Calculated properties

Formula; Space group; Case; Theory; Remark; Result
CdPb4Se5; I4/mmm; -; AM05; doubtful: the gap is so narrow that the bands may be inverted; CBM effective mass 0.20 m₀
Cd3GeO4; P1; -; hybrid DFT (HSE06); -; "theoretical minimum direct energy gap 2.261 eV; median optical transition energy 6.033 eV"
K2NiPbO4; P2/m; -; CHGNet 0.3.0 (machine-learned potential); -; V/N 14.7 A^3/atom
beta-tellurium(VI) oxide; -; -0.8% uniaxial strain along [0001]; DFT (r2SCAN); -; "hole effective mass (harmonic mean over directions) 3.080 m₀; E_strain 0.500 meV per atom; uniaxial tensile stress (negative in compression) -1.717 GPa"
Sc2MoS; R-3m; -; DFT (PBEsol); -; V/N 17.8 A^3/atom
AgF6Na2Tl; R3; at 2.5 GPa; SG4; -; CBM effective mass 0.58 m₀
Fe5NiPt4; Pmmm; -; AM05; -; "N(E) within ~0.2 eV of EF 0.668 states/eV per atom; spin polarization near EF -38.73 %; max. atomic spin moment ms 2.824 Bohr magnetons"
CCoPdY2; P4/mmm; -; DFT (PBEsol); -; V/N 17.1 A^3/atom